1. AuPd2K3H7 (No. 10): r2SCAN+rVV10 theoretical VBM–CBM gap 0.00 eV
2. Cu2ZnSiTe4 (Pmn21): r²SCAN (remark: without LO-TO splitting) top zone-centre optical mode 352 1/cm
3. PtSrN (No. 131): r2SCAN+rVV10 net magnetic moment μ 0.00 μB per atom
4. Be4TeO7 (F-43m), temperature: 300: PET-MAD, anharmonic (SCPH), static frequency at 300 K, on a structure that the potential relaxed and DFT didn't static frequency of the lowest-lying zone-centre optic mode at room temperature by SCPH with a machine-learning interatomic potential 175 1/cm
5. NaInS2 (I-42d): r²SCAN ΔH_f -1.07 eV atom⁻¹
6. AlRu2Si (No. 225): r²SCAN ρ 8.45 g/cm3, cohesive energy 5.97 eV atom⁻¹, electronic density of states at the Fermi level N(E_F) 0.40 per eV per atom
7. ZrHfOCl2 (No. 156): r2SCAN+rVV10 net magnetic moment μ 0.00 μB per atom
8. RhTa3H (No. 40): r2SCAN+rVV10 ρ 15.33 g/cm3, cohesive energy 6.85 eV atom⁻¹, electronic density of states at the Fermi level N(E_F) 0.875 per eV per atom
9. rhombohedral KAsF6 (R-3): r²SCAN ρ 3.07 g/cm3, formation energy ΔE_cp relative to the most competing phases 17 meV atom⁻¹, cohesive energy 3.75 eV atom⁻¹
10. cubic BAs (F-43m), temperature: 300: Boltzmann equation in r2SCAN r²SCAN-calculated mean κ_ph at room temperature 1409.0 W/mK, 300 K lattice thermal conductivity (LTC) in the lowest-κ direction from r2SCAN Boltzmann transport calculations 1409.03 W/mK, max-to-min anisotropy ratio of the phonon thermal conductivity at room temperature from r²SCAN BTE calculations 1.00, r2SCAN BTE mode-averaged phonon linewidth normalized by frequency at room temperature 0.0 %, ratio of coherence conductivity κ_c to total lattice thermal conductivity κ_L at room temperature (BTE with the r2SCAN functional) 0.0 % [measured: thermal conductivity 1180 W/(m K) (zincblende, single crystal, 298 K, isotopically pure 11B, highest of many spots, time-domain thermoreflectance)]
11. pyrargyrite Ag3SbS3 (No. 161): the Wannier-Mott model (on r2SCAN's masses and permittivity) E_b (Wannier-Mott) 0.108 eV, Wannier-Mott exciton radius 7.8 angstrom
12. Cu3SrTe3 (No. 160): r²SCAN volume 25.4 Å^3/atom
13. CuRbTe2 (No. 129): r2SCAN+rVV10 width of the transparency window above the lowest plasmon 0.44 eV, bandwidth of hyperbolic dispersion 1.91 eV, chroma in the L*a*b* color space 32, L* 73, a* (+ red, − green) -7, CIELAB b* 31
14. LiBaInAs2 (I-4m2): a fit to the RPA's screening (on r2SCAN's bands) screening wavenumber 1.18 Å⁻¹
15. InYRb2F6 (No. 225): r2SCAN+rVV10 volume 20.8 Å^3/atom
16. TlBa (No. 221): HSE ΔH_f -0.45 eV atom⁻¹
17. ZrHfBCl2 (No. 156): r2SCAN+rVV10 solar-weighted absorptance of a planar surface 61 %, −ε_1/ε_2 at 633 nm 0.00, reflectivity R(λ = 633 nm) 35 %
18. Be2Zr (No. 191), compare: mixture: LDA theoretical LDA band gap 0.00 eV
19. ZnRb2GeO4 (No. 36): r²SCAN ρ 4.43 g/cm3, formation energy ΔE_cp relative to the most competing phases 8 meV atom⁻¹, cohesive energy 4.12 eV atom⁻¹
20. CsTlF4 (P4/mmm): HSE theoretical VBM–CBM gap 3.88 eV
21. PaTlO4 (No. 166): r²SCAN theoretical VBM–CBM gap 2.00 eV
22. Tl4Ba (No. 139): r²SCAN ΔH_f -0.29 eV atom⁻¹
23. CuAcPbS3 (No. 63): r²SCAN ρ 6.60 g/cm3, formation energy ΔE_cp relative to the most competing phases 67 meV atom⁻¹, cohesive energy 4.47 eV atom⁻¹
24. Ti2PbCaO6 (No. 146): r2SCAN+rVV10 ΔH_f -3.03 eV atom⁻¹